Within PBE+D3(BJ), antifluorite Li2Se is found to have a bulk modulus B0 of 39 GPa.
Within DFT-PBE, ordered In0.8Al0.2As in I-4 is found to have a volume of 28.3 A^3/atom.
Within PET-OMat-S (machine-learned potential), BiFeO2S in P4mm (+4.5% axial strain in the [110] direction) is found to have a volume of 17.2 A^3/atom.
Within DFT (LDA), PbGe3 in P-4m2 is found to have a N(E) within ~0.2 eV of EF of 0.132 states/eV per atom, a Hill-averaged shear modulus GH of 35.28 GPa, a polycrystalline Young's modulus (Hill) of 87.69 GPa, a C11 of 107.7 GPa, a C12 of 24.51 GPa and a C13 of 38.84 GPa.
Sc2ZrAs2S2 in Pmmm ((010) biaxial strain, ε = -1.5%) was studied in DFT-PBEsol, where its lattice parameter a equals 5.088 Å, its b lattice parameter equals 5.292 Å, its c lattice constant equals 5.222 Å, its volumetric mass density equals 4.667 g/cm3, its average nearest-neighbor distance equals 2.553 Å and its shortest As–neighbor distance in the first coordination shell equals 2.544 Å.
BiVS4 in P-6m2 (+0.8% axial strain in the [11-20] direction) was studied in PBE+D3(BJ), where its lattice parameter a equals 3.409 Å, its c lattice constant equals 11.95 Å, its volumetric mass density equals 5.334 g/cm3, its average nearest-neighbor distance equals 2.567 Å, its shortest S–neighbor distance in the first coordination shell equals 2.418 Å and its longest center-to-vertex distance in the S coordination polyhedron equals 2.718 Å.
An isolated sheet of Mo3SnTe8 (isotropic in-plane strain of +1.2%) was studied in PBE+D3(BJ), where its average nearest-neighbor distance equals 2.782 Å, its z_max − z_min of the atomic positions equals 11.16 Å, its shortest Sn–neighbor distance in the first coordination shell equals 2.908 Å and its longest center-to-vertex distance in the Sn coordination polyhedron equals 3.545 Å.
Within HSE06@PBE, an isolated sheet of HfSSe (isotropic in-plane strain of +2%) is found to have a calculated minimum direct band gap of 1.982 eV.